{"formula": "Hf2Zr2RuRh3", "sg": "Cm", "xc": "MACE-MPA-0 (machine-learned potential)", "enthalpy of formation [eV per atom]": -0.8}
{"formula": "Li3ScBi2", "sg": "P-3m1", "xc": "r2SCAN meta-GGA", "enthalpy of formation [eV per atom]": -0.7}
{"formula": "CaWSe4", "sg": "P2/c", "xc": "mBEEF", "remark": "doubtful: it includes the strain energy of another functional's geometry", "enthalpy of formation [eV per atom]": -0.7}
{"formula": "ordered NaSi0.75Ge0.25", "sg": "Pmm2", "xc": "DFT (PBEsol)", "enthalpy of formation [eV per atom]": 0.0}
{"formula": "Ba3ZnN2O", "sg": "P4/mmm", "xc": "HSE06 hybrid DFT", "enthalpy of formation [eV per atom]": -1.1}
{"formula": "CsInBr3", "sg": "R-3", "xc": "DFT-LDA", "remark": "doubtful: it includes the strain energy of another functional's geometry", "enthalpy of formation [eV per atom]": -1.5}
{"formula": "Ti2MnPt2CuGa2", "sg": "P-4m2", "xc": "DFT (PBEsol)", "enthalpy of formation [eV per atom]": -0.6}
{"formula": "Ni6AlGaSi4", "sg": "P6/mmm", "xc": "DFT (PBEsol)", "enthalpy of formation [eV per atom]": -0.5}
{"formula": "Fe3Pd4Si", "sg": "I4/mmm", "xc": "DFT (PBEsol)", "remark": "not the ground state", "enthalpy of formation [eV per atom]": -0.1}
{"formula": "CaPdPb4", "sg": "Cmcm", "xc": "DFT (PBEsol)", "enthalpy of formation [eV per atom]": -0.3}
{"formula": "Pd5Cu3", "sg": "P63/mcm", "xc": "HSE06 hybrid DFT", "enthalpy of formation [eV per atom]": 0.0}
{"formula": "Hf3Si4C7", "sg": "R3m", "xc": "r2SCAN meta-GGA", "enthalpy of formation [eV per atom]": -0.2}
{"formula": "ErV2", "sg": "P6/mmm", "xc": "MACE-MPA-0 (machine-learned potential)", "remark": "doubtful: it relaxed to a cell whose proportions differ from the given one's by over 8%", "enthalpy of formation [eV per atom]": 0.4}
{"formula": "Pt3AgZn2", "sg": "P4/mmm", "xc": "DFT-LDA", "enthalpy of formation [eV per atom]": -0.4}
{"formula": "Pt2Ni3IrAl6", "sg": "Amm2", "xc": "MS-B86bl", "remark": "doubtful: it includes the strain energy of another functional's geometry", "enthalpy of formation [eV per atom]": -0.8}
{"formula": "Ge3Sb2Se3Te3", "sg": "R3m", "xc": "r²SCAN+rVV10", "enthalpy of formation [eV per atom]": -0.1}
{"formula": "FeCN2", "sg": "Cmcm", "xc": "SevenNet-l3i5 (machine-learned potential)", "remark": "doubtful", "enthalpy of formation [eV per atom]": 0.1}
{"formula": "KGaOSe", "sg": "Pmm2", "xc": "DFT-LDA", "enthalpy of formation [eV per atom]": -1.3}
{"formula": "W2Mo2Ni", "sg": "P1", "xc": "MS-PBEl", "remark": "doubtful: it includes the strain energy of another functional's geometry", "enthalpy of formation [eV per atom]": 0.2}
{"formula": "Nb5RuGe2", "sg": "P-4m2", "xc": "DFT (PBEsol)", "enthalpy of formation [eV per atom]": -0.4}
{"formula": "YSc2S3", "sg": "P-3m1", "xc": "r2SCAN meta-GGA", "enthalpy of formation [eV per atom]": -2.2}
{"formula": "MnNi2Al4", "sg": "R-3m", "xc": "DFT (PBEsol)", "enthalpy of formation [eV per atom]": -0.5}
{"formula": "ordered Ta0.8Nb0.2Mo", "sg": "P4/mmm", "xc": "vdW-DF-C09", "remark": "doubtful: it includes the strain energy of another functional's geometry", "enthalpy of formation [eV per atom]": -0.2}
{"formula": "C5H5BrIN", "sg": "P21/m", "xc": "rVV10", "enthalpy of formation [eV per atom]": -0.2}
{"formula": "CaIrSn2", "sg": "Cmcm", "xc": "r2SCAN meta-GGA", "enthalpy of formation [eV per atom]": -0.6}
{"formula": "InPtAu6", "sg": "I4/mmm", "xc": "AM05", "remark": "doubtful: it includes the strain energy of another functional's geometry", "enthalpy of formation [eV per atom]": -0.1}
{"formula": "PtIn2GeO6", "sg": "R3", "xc": "DFT-LDA", "enthalpy of formation [eV per atom]": -1.4}
{"formula": "IrCu5", "sg": "R32", "xc": "r²SCAN+rVV10", "enthalpy of formation [eV per atom]": 0.1}
{"formula": "Sr3Sb2P", "sg": "P-62m", "xc": "PET-MAD-S 1.6 (machine-learned potential)", "enthalpy of formation [eV per atom]": -1.2}
{"formula": "La3Mn2N3P2", "sg": "I4/mmm", "xc": "DFT (PBEsol)", "enthalpy of formation [eV per atom]": -1.3}
{"formula": "Ga5P2AsSb2", "sg": "I-4m2", "xc": "MS1", "enthalpy of formation [eV per atom]": -0.2}
{"formula": "C26H16Te2", "sg": "P21/c", "xc": "MS0", "remark": "doubtful: it includes the strain energy of another functional's geometry", "enthalpy of formation [eV per atom]": 0.0}